First-principles data

InGaZnO4 in a low-density amorphous state at 5.53 g/cm³, In atom (with a share of the trapped electrons; neighbours O at 2.05, 2.14 and 2.18 Å; nearest metal In at 2.93 Å; 2.65 Å from the defect) at an O vacancy holding one H (charge -1; as H on metal; the missing O was bonded to 3 In and 1 Ga; nearest metals Ga at 2.0 Å, In at 2.2 Å, In at 2.3 Å, In at 2.7 Å and In at 3.0 Å)
functional: r2SCAN meta-GGA
remark: such values missed their lab check, which had only other elements; a learned potential made the glass; metals trap two of the electrons, and in HSE06 such forms are almost never as stable as charge +1
C_Q(¹¹⁵In): 183 MHz
EFG tensor asymmetry: 0.65